Simulation summary

formula & space group & case & theory & remark & net spin moment [μ_B/atom] & measured \\
\hline
YCrF$_{6}$ & R$\bar{3}$, #148 & at the lattice parameters of BiCrF$_{6}$ & DFT (PBEsol) & - & 0.38 & - \\
iron carbodiimide & R$\bar{3}$m, #166 & - & r2SCAN meta-GGA & - & 0.00 & - \\
VF2Cl2 & P2/c & at 1.5 GPa & r²SCAN+D3(BJ) & - & 0.20 & - \\
Fe3Ge & Pm-3m & - & LAK & - & 2.00 & saturation moment per atom 1.65 μB (cubic L1_2 (ε1), 0 K) \\
MnCu2Ga & P4/mmm & - & r²SCAN-L & not the ground state & 0.79 & - \\
Cu3CdZn2O6 & P3m1 & - & DFT-LDA & - & 0.00 & - \\
TaIrCoAl & R3m, #160 & (110) in-plane biaxial strain of -3% & DFT (PBEsol) & - & 0.00 & - \\
L12 MnNi3 & Pm-3m & -2% uniaxial strain along [110] & HSE12s & - & 1.79 & unstrained MnNi3 (Cu3Au type (L1_2), Pm-3m): saturation moment per atom 1.02 μB \\
LaGdLu$_{2}$Co$_{4}$Si$_{4}$ & Imm2, #44 & - & LDA+U & - & 0.61 & - \\
γ′-tetracobalt nitride & - & uniaxial strain ∥ [111]: +1% & rSCAN & - & 1.34 & - \\
CuAlF$_{6}$ & R$\bar{3}$, #148 & - & HISS & - & 0.25 & - \\
VPd$_{2}$Cu & I4/mmm, #139 & - & r2SCAN meta-GGA & - & 0.00 & - \\